When CuNi2Co (space group P4/mmm) is calculated with DFT (PBEsol) (remark: doubtful: the cell and its end members may not have kept one structure), the excess enthalpy over a mechanical mixture of Pm-3m Ni3Co and Pm-3m Cu3Co is 28.15 meV/atom.

When SrHfSi2O7 (space group Cmcm) is calculated with DFT (PBEsol), the Debye temperature derived from elastic moduli is 396.2 K.

We ran HSE12s on Ag2CuSiS4 (space group I-4) and found that its calculated VBM–CBM gap is 0.00 eV.

When Mg2GeZn2O5 (space group R3m) is calculated with DFT (PBEsol) (remark: doubtful), the average electron effective mass is 0.86 m₀.

When Li2Cd2PAs (space group R3m) is calculated with SevenNet-l3i5 (machine-learned potential), the incompressibility is 51 GPa.

We ran PET-MAD-S 1.6 (machine-learned potential) on In4As3Sb (space group Pmm2) and found that its formation enthalpy is -0.33 eV/atom.

We ran hybrid DFT (HSE06) on CaAlGa3O7 (space group P1) (uniaxial strain ε = +1% along [010]) and found that its calculated VBM–CBM gap is 4.76 eV.

When AgAlS2 (space group R-3m) is calculated with PBEsol on HSE06 bands + spin-orbit coupling, the basal-plane μ_p at 300 K is 40.01 cm²/Vs, the hole mobility parallel to c at T = 300 K is 23.41 cm²/Vs, the 300 K average hole mobility in the plane of the applied strain is 40.01 cm²/Vs and the 300 K hole mobility in the direction normal to the strained plane is 23.41 cm²/Vs.

We ran rVV10 on Si3GeS4Se4 (space group Imm2) and found that its average electron effective mass is 0.27 m₀.

When Ca2Au4ZnGaIn2 (space group C222) (lattice parameters set to Ba2Au4ZnGaIn2 values) is calculated with hybrid DFT (HSE06), the electronic DOS in a window of about ±0.2 eV centered on the Fermi energy is 0.457 states/eV per atom.

When TaNb5N6 (space group R32) is calculated with hybrid DFT (HSE06), the electronic DOS in a window of about ±0.4 eV centered on the Fermi energy is 0.041 states/eV per atom.

We ran OFR2 on ScZrIn (space group I4mm) and found that its electronic DOS in a window of about ±0.2 eV centered on the Fermi energy is 0.663 states/eV per atom and its average Fermi velocity is 3.727 10⁵ m/s.

When Ge7C (space group Amm2) (under biaxial strain of -1.6% in the (001) plane) is calculated with PET-MAD-S 1.6 (machine-learned potential), the V/N is 19.5 Å^3/atom.

We ran MACE-MPA-0+D3(BJ) (machine-learned potential) on In2GaAlAs3P (space group Cm) (+1% biaxial strain in the (001) plane) (remark: without LO-TO splitting) and found that its highest phonon wavenumber at q = 0 (without LO–TO splitting) is 342 cm^-1.

When Cu3InSnSe2 (space group R-3m) is calculated with DFT (PBEsol), the mass density is 7.472 g cm⁻³, the mean distance to the closest neighbouring atom is 2.498 Å, the lattice parameter a is 5.637 Å, the length of lattice vector c is 14.10 Å and the Cu-site bond length averaged over the 2 nearest neighbours is 2.361 Å.

We ran CAM-B3LYP on Cu4Hg2SiGeS8 (space group Pm) and found that its calculated direct gap E_g,dir is 4.281 eV.